DFT results

[mBEEF] Sb3S4 (space group R-3m): calculated band gap = 0.00 eV